{"formula": "glassy InGaZnO4", "case": "O atom (bonded to 1 In, 1 Ga and 1 Zn at 1.90 to 2.11 Å), pristine structure from quench run 4", "xc": "LAK on r²SCAN geometries", "remark": "such values missed their lab check; a learned potential made the glass", "¹⁷O quadrupole coupling constant (C_Q) [MHz]": 4.43}
{"formula": "non-crystalline In–Ga–Zn oxide with [In]:[Ga]:[Zn] = 2:1:2", "case": "O atom (bonded to 3 In at 2.04 to 2.11 Å), pristine structure from quench run 4", "xc": "LAK on r²SCAN geometries", "remark": "such values missed their lab check; a learned potential made the glass", "¹⁷O quadrupole coupling constant (C_Q) [MHz]": 3.14}